| formula | functional | shortest B-Ir distance (adsorbate B, surface Ir) [angstrom] | shortest C-Ir distance (adsorbate C, surface Ir) [angstrom] | shortest O-Ir distance (adsorbate O, surface Ir) [angstrom] | B–O bond length in the adsorbate [angstrom] | longest O-C bond length in the adsorbate [angstrom] | longest C-C bond length in the adsorbate [angstrom] |
|---|---|---|---|---|---|---|---|
| BOC(CH3)(CHC(CH3)(O))* on Ir(211) | rev-vdW-DF2 | 2.13 | 2.14 | 2.09 | 1.41 | 1.42 | 1.50 |